DFT results

Within PBEsol, InMgZn (C2/m) is found to have an electronic DOS in a window of about ±0.2 eV centered on the Fermi energy of 0.354 states/eV per atom.
Sc2W (I4/mmm) (with the lattice vectors of U2W) was studied in rMS-RPBEl, where its electronic DOS in a window of about ±0.2 eV centered on the Fermi energy equals 1.185 states/eV per atom and its average Fermi velocity equals 2.681 10⁵ m/s.